DFT results

Calculations on InSnSb (P3m1) with r2SCAN+rVV10 yield a resistivity times mean free path along worst axis of 15.3 ×10⁻¹⁶ Ω m².
With r2SCAN, we obtain for SrAu2In2 (P4/nmm) a states at Fermi level with spin-orbit coupling of 0.43 per eV per atom.
With r2SCAN, we obtain for double perovskite Ca2LaNbO6 a nearest neighbours (Nb–O) of 1.98 Å, a nearest neighbours (Ca–O) of 2.31 Å and a nearest neighbours (La–O) of 2.34 Å.
With HSE06, we obtain for Ba4YBi3O12 (Im-3m) a computed band gap with spin-orbit coupling of 0.00 eV.
Calculations on LaY2Ag6 (P6/mmm) with r2SCAN yield a bulk modulus of 68 GPa.
Calculations on InCrSbF6 (P1) with r2SCAN+U+rVV10 yield an electrons per atom (filled shells, Sb 5s) of 1.7, a band centre from the valence band top (filled shells, Sb 5s) of -7.33 eV, an electrons per atom (filled shells, Sb 5p) of 1.2, a band centre from the valence band top (filled shells, Sb 5p) of -5.95 eV, an electrons per atom (filled shells, F 2p) of 5.6 and a band centre from the valence band top (filled shells, F 2p) of -5.43 eV.
With r2SCAN+rVV10, we obtain for C28H22CuN8O6 (P-1) a formation energy of -0.19 eV per atom.
Calculations on NaNiH3 (Pm-3m) with r2SCAN (remark: With all its spins parallel, the crystal lies 53 meV per spin above this order in r2SCAN, which is far less than in the model. So its spins don't follow the model, and none of these values can be relied on) yield a Neel temperature of 792 K, a mean field temperature of 1050 K, a Curie Weiss temperature of -1080 K, a magnon bandwidth of 630 meV and a fastest magnon speed of 210 km/s.